| crystal | space group | theory | remark | result |
|---|---|---|---|---|
| orthorhombic Ba2SrTe3 | Immm | r2SCAN+rVV10 shifted to the HSE06 gap | - | refractive index at 589 nm (along a) 2.52; refractive index at 589 nm (along b) 2.52; refractive index at 589 nm (along c) 2.53 |
| Fe2Si3 | Pbcn | r²SCAN | - | distance to the next valence band 0.25 eV |
| orthorhombic Rb2MnAlSe4 | Fddd | r2SCAN+rVV10 | - | states at the Fermi level per eV per atom of its element (Mn 3d) 0.51; states at the Fermi level per eV per atom of its element (Al 3p) 0.010; states at the Fermi level per eV per atom of its element (Se 4p) 0.41 |
| rhombohedral LaMgPd4Al2 | R-3m | r²SCAN | metallic, and in good metals electrons carry most of the heat | bulk over shear modulus 3.19; longitudinal sound speed 4.51 km/s; transverse sound speed 2.12 km/s; mean sound speed 2.39 km/s; Debye temperature 272 K; minimum lattice thermal conductivity 0.71 W/(m K) |
| monoclinic In3BiSe | P21/m | r2SCAN+rVV10 | metallic, and in good metals electrons carry most of the heat | bulk over shear modulus 1.80; longitudinal sound speed 2.64 km/s; transverse sound speed 1.49 km/s; mean sound speed 1.66 km/s; Debye temperature 159 K; minimum lattice thermal conductivity 0.32 W/(m K) |
| K2EuSi4O10F | P21/m | r²SCAN | - | mean Bader basin volume (K) 20.6 Å³; mean Bader basin volume (Eu) 15.3 Å³; mean Bader basin volume (Si) 2.8 Å³; mean Bader basin volume (O) 18.3 Å³; mean Bader basin volume (F) 16.5 Å³ |
| tetragonal MgAu2F12 | P-4m2 | r2SCAN+rVV10 | - | distance to the next valence band 0.00 eV |
| Ba2Y3Se6 | C2/m | r2SCAN+rVV10 | - | electrons per atom (filled shells, Ba 5p) 6.0; band centre from the Fermi level (filled shells, Ba 5p) -14.62 eV; electrons per atom (filled shells, Y 4d) 1.9; electrons per atom (filled shells, Se 4p) 4.9; band centre from the Fermi level (filled shells, Se 4p) -4.07 eV |
| tetragonal Hf2Ni2Sn | P42/mnm | r²SCAN | - | interband ε2 (0.5 eV) 43; interband ε2 (0.75 eV) 46; interband ε2 (1 eV) 47; interband ε2 (1.25 eV) 34; interband ε2 (1.5 eV) 30; interband ε2 (2 eV) 26 |
| WSi2O6 | C2/c | r2SCAN+U | - | electron density of states mass 9.0 m_e; effective density of conduction states at 300 K 6.8e+20 per cm³; distance to the next conduction band of its spin 0.10 eV; distance to the conduction bottom of the other spin 0.97 eV; hole mass 4.5 m_e; hole density of states mass 4.0 m_e |
| monoclinic K3Ba2US6 | C2/m | r2SCAN+rVV10 | - | elastic constant (C44) 17.1 GPa; elastic constant (C55) 20.0 GPa; elastic constant (C66) 22.2 GPa; elastic constant (C15) -4.0 GPa; elastic constant (C25) 4.4 GPa; elastic constant (C35) -0.6 GPa |
| trigonal NaBaScF6 | P-31c | r²SCAN | - | nearest neighbours (Sc–F) 2.02 Å; nearest neighbours (Na–F) 2.27 Å; nearest neighbours (Ba–F) 2.62 Å |